First-principles data

| compound | space group | system | observed | theory | remark | result |
|---|---|---|---|---|---|---|
| Na2ZrCl6 | No. 87 | - | - | r²SCAN | - | mean electronic relative permittivity 2.768; long-wavelength refractive index (mean over directions) 1.664; birefringence (extraordinary less ordinary index) 0.018 |
| MgBiS2Br | C2/m | - | - | PBEsol | - | mean electronic relative permittivity 7.482; long-wavelength refractive index (mean over directions) 2.735 |
| Ag3Au3H4F2 | No. 8 | - | - | PBEsol | doubtful | mean electronic relative permittivity 14.72; long-wavelength refractive index (mean over directions) 3.836 |
| Cd6TeS4Se | No. 8 | - | - | PBEsol | doubtful | mean electronic relative permittivity 6.997; long-wavelength refractive index (mean over directions) 2.645 |
| ordered Cs0.5Rb0.5K2TeH | No. 139 | -3% [110] uniaxial strain | - | r²SCAN | - | mean electronic relative permittivity 3.645; long-wavelength refractive index (mean over directions) 1.909 |
| Ba2SnPb3O6 | No. 1 | - | - | r²SCAN | - | mean electronic relative permittivity 5.105; long-wavelength refractive index (mean over directions) 2.259 |
| SrCa2Se3 | No. 71 | - | - | PBEsol | - | mean electronic relative permittivity 5.693; long-wavelength refractive index (mean over directions) 2.386 |
| Na2Cd2SSe2 | No. 12 | - | - | PBEsol | doubtful | mean electronic relative permittivity 5.625; long-wavelength refractive index (mean over directions) 2.372 |
| BaPbWO6 | No. 149 | P = 6 GPa | - | PBEsol | - | mean electronic relative permittivity 5.221; long-wavelength refractive index (mean over directions) 2.285 |
| zinc-blende ZnSe | F-43m | - | electronic permittivity 5.9 (cubic), refractive index 2.41 (infrared) | r2SCAN+D3(BJ)-ATM | - | mean electronic relative permittivity 6.393; long-wavelength refractive index (mean over directions) 2.529; birefringence (extraordinary less ordinary index) 0.000 |
| ordered Mg0.4Cd0.4Zn0.2Te | No. 160 | - | - | PBEsol | doubtful | mean electronic relative permittivity 7.506; long-wavelength refractive index (mean over directions) 2.740 |
| Rb2ZnSiTe4 | No. 121 | - | - | PBEsol | doubtful | mean electronic relative permittivity 7.019; long-wavelength refractive index (mean over directions) 2.649 |